At the LDA+SOC level, the Ir-Pt compound IrPt5 [C2/m] (16 GPa) shows a D(E) averaged from about 0.2 eV below to about 0.2 eV above E_F of 1.409 states/eV per atom.
At the r²SCAN level, α-Sr2VO4 [I4/mmm] (-0.5% biaxial strain parallel to (100)) shows a D(E) averaged from about 0.2 eV below to about 0.2 eV above E_F of 0.287 states/eV per atom, a DOS spin polarization near E_F of 96.74 %, a largest local magnetic moment (spin contribution) of 0.994 μ_B, an E_strained − E_unstrained of 0.709 meV atom⁻¹ and a mean in-plane stress σ_∥ (positive = tensile) of -1.426 GPa.
At the r²SCAN level, TcCuF6 (technetium copper fluoride) [R-3] (at the lattice parameters of TcAgF6) (remark: doubtful: the average over energy may be far from the value at the Fermi level itself, and can even change the other way) shows a D(E) averaged from about 0.2 eV below to about 0.2 eV above E_F of 1.756 states/eV per atom.
According to LDA, the Fe-Pt compound Fe2Pt7 [P-31m] has a D(E) averaged from about 0.2 eV below to about 0.2 eV above E_F of 1.016 states/eV per atom, a DOS spin polarization near E_F of -21.84 % and a largest local magnetic moment (spin contribution) of 3.023 μ_B.